Simulation summary

orthorhombic lanthanum scandate (Pnma) | r2SCAN | lattice thermal conductivity along the most conductive direction at 300 K (r2SCAN) 5.55 W/(m K)
ZnAl2O4 spinel (Fd-3m) | r2SCAN | lattice thermal conductivity along the most conductive direction at 300 K (r2SCAN) 29.18 W/(m K)
Sr-hardystonite (strontium zinc silicate) | r2SCAN | lattice thermal conductivity along the most conductive direction at 300 K (r2SCAN) 2.49 W/(m K)
Zn2SiTe4 (I-4), temperature: 300 | r2SCAN | lattice thermal conductivity along the most conductive direction at 300 K (r2SCAN) 5.92 W/(m K) | r2SCAN-BTE orientationally averaged lattice thermal conductivity at 300 K in the isotopically pure limit 5.53 W/(m K) | four-phonon contribution to the total scattering rate of heat-carrying phonons at 300 K (BTE, r2SCAN) 8.2 % | Λ50 at 300 K (phonon BTE, r2SCAN) 79.1 nm | κ_lat along the a axis at 300 K from the phonon Boltzmann equation in r2SCAN 5.92 W/(m K) | b-axis lattice thermal conductivity at 300 K from the Boltzmann transport equation with r2SCAN 5.92 W/(m K)